crystal	system	method	remark	surface energy (mean of both faces) [J/m2]	energy relative to the bulk monoclinic (P21/c) phase [meV per cation]	energy of the crystal that it was cut from relative to the bulk monoclinic (P21/c) phase [meV per cation]	magnitude of the difference between its faces' vacuum levels [eV]
slab model of the orthorhombic Pca21 HfO$_{2}$ (010) surface (free-standing, 6 cation layers)	bulk P ∥ c, clean slab	PBEsol on r2SCAN+rVV10 geometries	not checked against measurements	1.92	584.5	60.0	0.00